First-principles data

gas-phase dissociative electron attachment e⁻ + SnMe2F2 → SnMeF2⁻ + CH3 by CCSD(T)//ωB97X-D3(BJ) (remark: not checked against measurements) -> thermochemical reaction threshold ΔE(0 K) 0.09 eV
Ir (Fm-3m), Ta_Ir at the (111) intrinsic stacking fault by RPBE on r2SCAN geometries (remark: not checked against measurements) -> ΔE_seg (site adjacent to the fault plane, nearest position, negative = segregation favored) -0.290 eV
gaseous GeCl2I, name: dichloroiodogermyl radical by ωB97X-D3(BJ) -> Ge partial atomic charge (Hirshfeld) 0.32 e, Hirshfeld charge per Cl atom -0.14 e, I partial atomic charge (Hirshfeld) -0.04 e, Hirshfeld spin density on Ge 0.54, per-atom Cl Hirshfeld spin population 0.12, Hirshfeld spin density on I 0.22
WC (P-6m2), interstitial Si by PBEsol on r2SCAN geometries (remark: not checked against measurements) -> heat of solution of Si from bulk silicon 5.53 eV
Si(100)(2×1)-Cl, one Cl atop each dimer atom, etch step (*Ge)SiCl3 + Cl(g) → *Ge• + SiCl4(g) (Cl• breaking the last Si-Ge back bond, from the Si side; once the site has reacted with 2 Cl2; Ge in place of three of the site's Si neighbours), cell area 1.18 nm² by transition-state theory on HSE06-D3(BJ)//r2SCAN+rVV10 with a ωB97M-V cluster correction (remark: r2SCAN+rVV10 missed its lab check on barriers; a lower path may exist; includes the strain of a crowded layer; semilocal DFT tends to lower or remove radicals' barriers; without the halogen atom's spin-orbit coupling) -> log10 of the reaction rate per free site (s⁻¹) from the gas at 1 Torr and 25 °C -5.9, log10 of the reaction rate per free site (s⁻¹) from the gas at 1 Torr and 250 °C -1.3, log10 of the reaction rate per free site (s⁻¹) from the gas at 1 Torr and 600 °C 1.2
TaC (Fm-3m), Ni migration by the vacancy mechanism, on C's site, paired with a vacancy of C by RPBE on r2SCAN geometries (remark: the same calculation in r2SCAN missed its lab check) -> Q at fixed vacancy concentration 2.46 eV
gas-phase reaction Co(hfac)3 → Co(hfac)2 + hfac, hfac: hexafluoroacetylacetonato by PBE0-D3(BJ) -> initial-state Co-O bond length for the ligand that is lost 1.871 angstrom, sum of Wiberg-Mayer bond orders to the leaving ligand 0.80, q_Bader(leaving ligand) in the reactant -0.53 e, unrelaxed electronic dissociation energy 313 kJ mol⁻¹
amorphous In-Zn-O with In:Zn = 1:1, O atom (bonded to 3 In and 1 Zn; to 2 In and 1 Zn without the defect; 2.98 Å from the defect) at interstitial H (charge -1; as a hydroxyl; nearest metals In at 2.7 Å, In at 2.7 Å, In at 2.9 Å, In at 3.1 Å and Zn at 3.1 Å) by HSE06 on r2SCAN geometries (remark: such values missed their lab check; a learned potential made the glass; it may ionize in a larger cell; metals trap two of the electrons, and in HSE06 such forms are almost never as stable as charge +1; includes a lasting rearrangement of the glass) -> C_Q(¹⁷O) 3.87 MHz
C2H4* → CH2CH* + H* on Ru(0001) already carrying 9.8 × 10¹⁴ CH/cm², A = 1.02 nm² by RPBE//rev-vdW-DF2 (remark: not checked against measurements) -> reaction energy with each species adsorbed separately -0.28 eV
glassy Al2O3, one H2 molecule, at the TS, bottleneck of one cell, ring = 5 Al + 5 O, d(bottleneck center–nearest atom) = 1.83 Å in the unperturbed host, guest–host d_min = 1.95 Å for H···O by r2SCAN+rVV10 (remark: a learned potential made the glass) -> highest harmonic frequency of the guest (host atoms fixed) 4480 cm⁻¹, 2nd highest harmonic vibrational wavenumber of the guest in the rigid glass 1130 cm⁻¹, rigid-host harmonic frequency ω of guest mode 3 (in descending order of frequency) 920 cm⁻¹, 4th highest harmonic frequency of the guest (host atoms fixed) 760 cm⁻¹, 5th highest harmonic frequency of the guest (host atoms fixed) 730 cm⁻¹
amorphous organosilica (SiCOH) with a quarter of its siloxane linkages replaced by Si-CH2-Si (represented by Si32C16O48H32), reaction Si-O + HF → Si-F + H-O of one molecule with one Si-O bond, single typical site: bond length 1.62 Å, Si under attack with 4 O neighbors, departing O with 2 Si neighbors and a bond angle of 144° by r2SCAN+rVV10 (remark: this method missed its lab check on reaction energies; the glass is a bond-switching model) -> product-state energy with the free molecule plus empty glass as the zero of energy (negative = more stable) 0.16 eV
the reaction Hf(N(CH3)2)3N* → Hf(N(CH3)2)2N* + N(CH3)2* on Hf/N-terminated HfN(100) by harmonic transition-state theory on r2SCAN+rVV10//rev-vdW-DF2 (remark: the same calculation in rev-vdW-DF2 missed its lab check on barriers; the program warned about an electronic state) -> base-10 logarithm of the forward reaction rate constant in s⁻¹ at 200 °C 0.5, base-10 logarithm of the forward reaction rate constant in s⁻¹ at 300 °C 2.7, base-10 logarithm of the forward reaction rate constant in s⁻¹ at 400 °C 4.2, 300 °C reverse rate constant per site at unit coverages, log10(k/s⁻¹) 3.6
hexagonal SiC (4H, P6₃mc) with 3.0×10²¹ Sb atoms/cm³ occupying 6.25% of the C positions, ordered neutral h-site dopants, 4 Si neighbors, undoped-host lattice (r2SCAN), site sym. 3m, w/o SOC by TASK on r2SCAN geometries (remark: not checked against measurements; another form is close in energy, and other methods may prefer it; the valence band edge is ill-defined) -> calculated mean energy of the second-lowest minority-spin impurity band in the gap (above the valence band edge) 1.13 eV, calculated bottom of the second-lowest minority-spin impurity band in the gap (above the valence band edge) 0.070 eV, calculated top of the second-lowest minority-spin impurity band in the gap (above the valence band edge) 1.98 eV, filling of the second-lowest minority-spin impurity band in the gap 99 %, share on Sb of the second-lowest minority-spin impurity band in the gap 43 %, contribution from atoms neighbouring the Sb impurity to the second-lowest-lying minority-spin defect band in the gap 20 %
gas-phase dissociative ionization e⁻ + RuCp(SiH3)(CO) → Ru(SiH3)(CO) + Cp⁺ + 2 e⁻ by ωB97M-V//ωB97X-D3(BJ) (remark: not checked against measurements) -> thermochemical reaction threshold ΔE(0 K) 12.62 eV
isolated Co atom on defective free-standing ML GaS (one V_S, upper face), adsorbed state for incidence from below by r2SCAN+rVV10 (remark: this method missed its lab check) -> height above the mid-plane of the sheet -3.19 angstrom
hydroxylated TiO2 (anatase) (001), 4.7 terminal OH/nm^2, reaction O-Ti(OiPr)3* + O3 → O-Ti(OiPr)2(OCMe2-OOOH)* (oxidant's insertion; following O-H* + Ti(OiPr)4 → O-Ti(OiPr)3* + iPrOH; the grafted Ti is bonded to one O and one OH of the surface), surface supercell of 1.28 nm² by transition-state theory on HSE06-D3(BJ)//r2SCAN+rVV10 (remark: not checked against measurements; one determinant describes ozone poorly) -> log10 of the reaction rate per free site in s⁻¹ from the gas at 1 Torr and 100 °C 1.6, log10 of the reaction rate per free site in s⁻¹ from the gas at 1 Torr and 200 °C 1.6, log10 of the reaction rate per free site in s⁻¹ from the gas at 1 Torr and 300 °C 1.7, log10 of the reaction rate per free site in s⁻¹ from the gas at 1 Torr and 400 °C 1.8